First-principles data

Ba₃Mg₂Sb₄ (space group C2/m, #12) / r2SCAN+rVV10 / Im ε_inter at ħω = 3 eV: 13 / Im ε_inter at ħω = 5 eV: 7.7
C₁₂H₁₀Li₂N₄O₁₀ (space group P2₁/m, #11) / r2SCAN+rVV10 / bulk modulus K: 31 GPa
SrPbTi₂O₆ (space group Amm2, #38) / r2SCAN / energy separation between the two highest valence bands: 1.08 eV
KNiIrF₆ (space group Imma, #74) / r2SCAN+U / mean Ni spin moment together with the spin it induces in its surroundings: 2 μB
La₂Pd₂Al (space group C2/c, #15) / r2SCAN / density of electronic states at ε_F: 0.64 per eV per atom
Cu6WSiS8 (space group P63mc) / r2SCAN / bulk modulus K: 68 GPa
HfZr₂Ni₂Pd₂As₄ (space group Pm, #6) / r2SCAN / shortest Ni–As distance: 2.37 Å / shortest Pd–As distance: 2.47 Å / shortest Zr–As distance: 2.61 Å / shortest Hf–As distance: 2.71 Å
TcIBr₃ (space group Cc, #9) / r2SCAN+rVV10 / shortest Tc–Br distance: 2.41 Å / shortest Tc–I distance: 2.59 Å